DFT results

orthorhombic CGeSi4 in Imm2, #44 by PBE (remark: doubtful) → density of states within about 0.2 eV of the Fermi level 0.069 states/eV per atom
HfNb4C2N3 in R3m, -1.6% biaxial strain in the (0001) plane by PBEsol → density of states within about 0.2 eV of the Fermi level 0.311 states/eV per atom, energy relative to the unstrained cell 9.710 meV/atom, mean in-plane stress, positive in tension -9.041 GPa